Np (P4/nmm), (001) biaxial strain, ε∥ = +3%, ε⊥ = 0; r²SCAN; mean distance to the nearest neighbour: 2.571 Å; shortest distance from Np to its first shell of neighbours: 2.571 Å; longest distance from Np to its first shell of neighbours: 2.571 Å
PbSn2ZnSe4 (Pmm2), on the lattice of PbSn2ZnS4; r²SCAN (remark: doubtful: a control may not isolate what it is meant to, or may not be quite as described); mean distance to the nearest neighbour: 2.750 Å; mean distance from the Se site to its first shell of neighbours: 2.873 Å
Ti2Cr (I4/mmm), (001) biaxial strain, ε∥ = +3%, ε⊥ = 0; r²SCAN; mean distance to the nearest neighbour: 2.635 Å; shortest distance from Cr to its first shell of neighbours: 2.635 Å; longest distance from Cr to its first shell of neighbours: 2.635 Å
PbSiGe2 (Pmm2), on the lattice of SnSiGe2; r²SCAN; mean distance to the nearest neighbour: 2.476 Å; mean distance from the Pb site to its 4 nearest neighbours: 2.624 Å
Ta2VFe3 (R-3m), (0001) biaxial strain, ε∥ = +4.5%, ε⊥ = 0; GGA-PBEsol; mean distance to the nearest neighbour: 2.511 Å; shortest distance from V to its first shell of neighbours: 2.389 Å; longest distance from V to its first shell of neighbours: 2.389 Å
Nb2As2P (Cm), lattice fixed to that of Mo2As2P; r²SCAN; mean distance to the nearest neighbour: 2.385 Å; mean distance from the Nb site to its 6 nearest neighbours: 2.519 Å
V3AlN (Cmcm), lattice fixed to that of V3GaN; r²SCAN; mean distance to the nearest neighbour: 2.101 Å; mean distance from the Al site to its 8 nearest neighbours: 2.575 Å
Ca8Te3SeF8 (C2/m), lattice fixed to that of Ca8Te3SeH8; r²SCAN; mean distance to the nearest neighbour: 2.502 Å; mean distance from the F site to its 4 nearest neighbours: 2.324 Å
Ne (Im-3m), (001) in-plane biaxial strain of +3%; HSE06+D3 (remark: doubtful: two programs disagree under rVV10); mean distance to the nearest neighbour: 2.872 Å; shortest distance from Ne to its first shell of neighbours: 2.872 Å; longest distance from Ne to its first shell of neighbours: 2.872 Å; strain normal to the (001) plane: -5.674 %
Nb2MoWS6Se2 (P1), (001) biaxial strain, ε∥ = -3%, ε⊥ = 0; r2SCAN+D3(BJ); mean distance to the nearest neighbour: 2.424 Å; shortest distance from Nb to its first shell of neighbours: 2.423 Å; longest distance from Nb to its first shell of neighbours: 2.590 Å
Sr4Pb3O10 (I4/mmm), lattice fixed to that of Sr4Sn3O10; HSE; mean distance to the nearest neighbour: 2.171 Å; mean distance from the Pb site to its 6 nearest neighbours: 2.049 Å
Zr3Ru2Cu (Cmmm), lattice fixed to that of Zr3Fe2Cu; r²SCAN; mean distance to the nearest neighbour: 2.757 Å; mean distance from the Ru site to its 8 nearest neighbours: 2.763 Å
Co2PtCu4 (Imm2), lattice fixed to that of Co2PtNi4; GGA-PBEsol; mean distance to the nearest neighbour: 2.456 Å; mean distance from the Cu site to its 12 nearest neighbours: 2.501 Å
Ta4Ni (I4/m), on the lattice of Ta4Pd; r²SCAN; mean distance to the nearest neighbour: 2.798 Å; mean distance from the Ni site to its 14 nearest neighbours: 3.014 Å
LuTaN2O (P21/c), lattice fixed to that of LaTaN2O; GGA-PBEsol; mean distance to the nearest neighbour: 2.096 Å; mean distance from the Lu site to its 7 nearest neighbours: 2.517 Å
SnGe2SiS8 (P-4), lattice fixed to that of SnGe2SiSe8; GGA-PBEsol; mean distance to the nearest neighbour: 2.226 Å; mean distance from the S site to its 2 nearest neighbours: 2.279 Å
YV2Al4 (I4/mmm), lattice fixed to that of YTi2Al4; r²SCAN; mean distance to the nearest neighbour: 2.737 Å; mean distance from the V site to its 10 nearest neighbours: 2.808 Å
Sr2Al2Te5 (P-3m1), lattice fixed to that of Ca2Al2Te5; r2SCAN+D3(BJ); mean distance to the nearest neighbour: 2.764 Å; mean distance from the Sr site to its 6 nearest neighbours: 3.184 Å
CrB2 (R-3m), +2.4% biaxial strain in the (10-10) plane, other dimensions held; r²SCAN; mean distance to the nearest neighbour: 1.873 Å; shortest distance from Cr to its first shell of neighbours: 2.124 Å; longest distance from Cr to its first shell of neighbours: 2.268 Å
ordered Bi2S0.5Te2.5 (Cm), sheared by +1.5% between the [010] and [001] axes; r2SCAN+D3(BJ); mean distance to the nearest neighbour: 2.985 Å; shortest distance from Te to its first shell of neighbours: 3.037 Å; longest distance from Te to its first shell of neighbours: 3.313 Å
CsRbWO4 (I-4), lattice fixed to that of CsRbOsO4; r²SCAN; mean distance to the nearest neighbour: 2.065 Å; mean distance from the W site to its 4 nearest neighbours: 1.786 Å
Mg2Zn2S3Te (R3m), lattice fixed to that of Mg2Cd2S3Te; GGA-PBEsol; mean distance to the nearest neighbour: 2.484 Å; mean distance from the Zn site to its 4 nearest neighbours: 2.487 Å
Ti5Pt (Cmmm), +3% uniaxial strain along [010], other dimensions held; r²SCAN; mean distance to the nearest neighbour: 2.742 Å; shortest distance from Ti to its first shell of neighbours: 2.729 Å; longest distance from Ti to its first shell of neighbours: 3.453 Å
Co2NiGa (P4/mmm), AFM ↑↑↓↓; GGA-PBEsol; mean distance to the nearest neighbour: 2.451 Å